Calculated properties

## NbW9 in Cmmm, (110) surface
DFT-r2SCAN results
E_vac − EF: 4.4 eV

## FeB-type YPt(001) surface
DFT-r2SCAN results
E_vac − EF: 3.2 eV

## MgZr3N(011) surface in Cmcm
DFT-r2SCAN results
E_vac − EF: 3.6 eV

## Zr6In2N(311) surface in Fm-3m
DFT-r2SCAN results
E_vac − EF: 3.6 eV

## Sc3P in Pnma, (121) surface
DFT-r2SCAN results
E_vac − EF: 2.9 eV